r2SCAN run on substitutional S on the Si sublattice at the Σ5 (310)/[001] STGB in fluorite NiSi2, Si substitutional site, 2.1 Å off the boundary plane, 1 solute/0.92 nm² (remark: not checked against measurements; the solute relaxes over 1 Å off that site) finished: ΔE_seg from a substitutional site in bulk NiSi2 (negative = attractive) = -0.59 eV
RPBE run on Ni-for-Si substitution at the Si-terminated NiSi2(111)/Ta-terminated TaN(0001) (WC-type) CSL interface, 7:12 surface-cell coincidence at 10.9° rotation, TaN strained by -1% and -1%, one antisite atom per 0.88 nm² (remark: not checked against measurements; an idealized interface, with no sites tried inside the TaN) finished: energy change on moving the solute from a substitutional site in bulk NiSi2 to the most stable segregation site = 0.03 eV
r2SCAN run on S substituting for Si at the coincidence interface of Si-terminated NiSi2(111) with Si-terminated 3C-SiC(111), substituting for Si 2.4 Å from the interface plane, one solute atom per 1.13 nm², matched at 9:13 surface cells, rotated by 13.9°, SiC strained by 2.9% and 2.9% (remark: not checked against measurements; an idealized interface, with no sites tried inside the SiC) finished: ΔE_seg from a substitutional site in bulk NiSi2 (negative = attractive) = -0.14 eV
r2SCAN run on S substituting for Si at the coincidence interface of Si-terminated NiSi2(111) with Ti-terminated TiN(111), most compressed Si site, solute density 1/0.88 nm⁻², coincidence cell 7:12, twist 10.9°, ε(TiN) = -2.8%, -2.8% (remark: not checked against measurements; an idealized interface, with no sites tried inside the TiN; the solute relaxes over 1 Å off that site) finished: ΔE_seg from a substitutional site in bulk NiSi2 (negative = attractive) = -0.47 eV